DFT results

O on C's site next to a vacancy of Si in 4H-SiC (P63mc) (4H polytype, charge -1, spin 1/2, on the hexagonal site of C and the quasi-cubic site of Si, about C1 symmetry, nucleus: C with 3 Si at 1.78 to 1.79 Å, 3.37 Å from the atom with the most spin) was studied in PBEsol on HSE06 geometries, where its carbon-13 contact hyperfine coupling equals 27.9 MHz, its ¹³C anisotropic hyperfine parameter b (A∥ = a + 2b) equals 12.5 MHz and its integrated spin magnetization in the atom's Voronoi volume equals 0.145 electrons.